With DFT-HSE06, we obtain for RbNa2H3 (Immm) (+1.5% uniaxial strain parallel to [001]) a lowest zone-center optical phonon frequency (negative if imaginary) of 72.20 cm⁻¹.
Calculations on rhombohedral bismuth(III) selenide (R-3m) with DFT (LDA) yield a lowest zone-center optical phonon frequency (negative if imaginary) of 43.99 cm⁻¹.